Computed values

Task: estimate the r2SCAN meta-GGA result for Ir3P2SiZr3 [P-62m, no. 189] (remark: the magnetic order is undecided).
Answer: magnetic moment 0.07 μB/atom

Q: What does r2SCAN+rVV10 give for LaOPZn [P4/nmm, no. 129]?
A: The magnetic moment is 0.00 μB/atom.

Task: estimate the r2SCAN meta-GGA result for GeHPtY2 [Amm2, no. 38].
Answer: magnetic moment 0.00 μB/atom

Task: estimate the r2SCAN+D4 result for K2BaO2 [R-3m].
Answer: magnetic moment 0.00 μB/atom

Q: What does r2SCAN meta-GGA give for CoTa [Pm-3m, no. 221]?
A: The magnetic moment is 0.93 μB/atom.

Q: What does r2SCAN meta-GGA give for AlBe3CuO5 [R3m, no. 160]?
A: The magnetic moment is 0.00 μB/atom.

Task: estimate the r2SCAN0 result for Br32Ca16Cs15I16Pd [Cm, no. 8] (remark: the magnetic order is undecided).
Answer: magnetic moment 0.01 μB/atom

Task: estimate the r2SCAN meta-GGA result for O3TiZn [Imma, no. 74].
Answer: magnetic moment 0.00 μB/atom

Task: estimate the r2SCAN meta-GGA result for Ba24MoO32TaZr2 [P4/mmm, no. 123] (remark: the magnetic order is undecided).
Answer: magnetic moment 0.05 μB/atom

Task: estimate the r2SCAN meta-GGA result for AlCuO2 [P41212, no. 92].
Answer: magnetic moment 0.00 μB/atom

Task: estimate the r2SCAN+rVV10 result for BInSc [P-3m1, no. 164].
Answer: magnetic moment 0.12 μB/atom

Task: estimate the r2SCAN meta-GGA result for Al3Co3Si [R-3m, no. 166].
Answer: magnetic moment 0.20 μB/atom

Q: What does r2SCAN meta-GGA give for Sc3O4F [Cmc21]?
A: The magnetic moment is 0.00 μB/atom.

Task: estimate the r2SCAN+rVV10 result for AgCuPd2 [P4/mmm, no. 123].
Answer: magnetic moment 0.00 μB/atom

Q: What does r2SCAN+U give for AlVO3 [R-3] (remark: the magnetic order is undecided)?
A: The magnetic moment is 0.00 μB/atom.

Task: estimate the r2SCAN+rVV10 result for MoS8Ta3 [P63/mmc, no. 194] (remark: the magnetic order is undecided).
Answer: magnetic moment 0.00 μB/atom

Task: estimate the r2SCAN+rVV10 result for Rh2GaAs [Pmn21].
Answer: magnetic moment 0.00 μB/atom

Task: estimate the r2SCAN+rVV10 result for FeSbSe [P21/c, no. 14].
Answer: magnetic moment 0.00 μB/atom

Task: estimate the r2SCAN meta-GGA result for C4NbTi3 [Cmmm, no. 65].
Answer: magnetic moment 0.00 μB/atom

Q: What does r2SCAN meta-GGA give for Nb4SbSi2Zr [I4/mcm, no. 140]?
A: The magnetic moment is 0.00 μB/atom.

Task: estimate the r2SCAN+rVV10 result for ordered SiSe1.5S0.5 [Cm, no. 8].
Answer: magnetic moment 0.00 μB/atom

Q: What does r2SCAN meta-GGA give for FK3Te [Pm-3m, no. 221]?
A: The magnetic moment is 0.00 μB/atom.

Task: estimate the r2SCAN meta-GGA result for Ni3Si2 [Pnma].
Answer: magnetic moment 0.00 μB/atom

Q: What does r2SCAN meta-GGA give for BaRu4Ta7 [P4/nmm, no. 129]?
A: The magnetic moment is 0.00 μB/atom.